Computed values

At the binary-encounter-Bethe (BEB) theory on Hartree-Fock orbitals with an ωB97M-V threshold level, gaseous GeMe3(CF3) (name: trimethyl(trifluoromethyl)germane) (remark: not checked against measurements) shows an ionization rate constant K_iz for Maxwellian electrons at T_e = 2 eV of 2e-16 m³/s, an ionization rate constant K_iz for Maxwellian electrons at T_e = 3 eV of 1.9e-15 m³/s, an ionization rate constant K_iz for Maxwellian electrons at T_e = 5 eV of 1.5e-14 m³/s and an ionization rate constant K_iz for Maxwellian electrons at T_e = 10 eV of 8.9e-14 m³/s. According to binary-encounter-Bethe (BEB) theory on Hartree-Fock orbitals with an ωB97M-V threshold, gaseous AlH(iBu) (name: hydrido(isobutyl)aluminium) (remark: not checked against measurements) has an ionization rate constant K_iz for Maxwellian electrons at T_e = 2 eV of 9.4e-16 m³/s, an ionization rate constant K_iz for Maxwellian electrons at T_e = 3 eV of 5e-15 m³/s, an ionization rate constant K_iz for Maxwellian electrons at T_e = 5 eV of 2.5e-14 m³/s and an ionization rate constant K_iz for Maxwellian electrons at T_e = 10 eV of 1.1e-13 m³/s.